Calculated properties

With r2SCAN, we obtain for Ba3Nb4O12 [Im-3m] an imaginary part of the interband dielectric function at 3 eV of 0.02 and an imaginary part of the interband dielectric function at 5 eV of 4.9.
With HSE06, we obtain for BaNi3S3 [P63/m] a largest absolute integrated magnetization in any Ni atomic sphere of 0.92 Bohr magnetons.
With r2SCAN, we obtain for La5Al [Cmmm] an intraband plasma frequency of 3.39 eV, a square root of the mean-square Fermi velocity of 3.55 ×10⁵ m/s, a ρλ of 16.2 ×10⁻¹⁶ Ω m², a minimum plasma frequency of 3.24 eV, a maximum plasma frequency of 3.61 eV and a resistivity × MFP along the best axis of 14.2 ×10⁻¹⁶ Ω m².
With r2SCAN, we obtain for La2Ni2Si [Immm] an imaginary part of the interband dielectric function at 0.5 eV of 58, an imaginary part of the interband dielectric function at 0.75 eV of 38, an imaginary part of the interband dielectric function at 1 eV of 32, an imaginary part of the interband dielectric function at 1.25 eV of 30, an imaginary part of the interband dielectric function at 1.5 eV of 31 and an imaginary part of the interband dielectric function at 2 eV of 21.
With r²SCAN+rVV10, we obtain for Cr(N2H5)2(SO4)2 [P-1] a m_e* at 20° from c of 3.6 m_e and an effective mass of electrons at an angle of 17° to [1−11] of 9.1 m_e.
With r2SCAN, we obtain for La6Pt13In4 [Im-3m] a La-site V_zz of 8.30 ×10²¹ V/m², a quadrupole asymmetry parameter for lanthanum of 0.00, an abs(C_Q) for La of 41.3 MHz, a highest NQR transition frequency for La of 8.86 MHz, an In-site V_zz of 21.8 ×10²¹ V/m² and a quadrupole asymmetry parameter for indium of 0.00.
Calculations on Zr4RuIr3 [I4/mmm] with r2SCAN yield a L* of 75, an a* of 4, a b* (CIELAB color) of 4 and a C* (CIELAB color) of 6.
Calculations on Ba3Sr4Au2 [C2/m] with r2SCAN yield a bulk resistivity times mean free path along the axis where the product is largest of 57.4 ×10⁻¹⁶ Ω m² and a degree of transport spin polarisation of -17 %.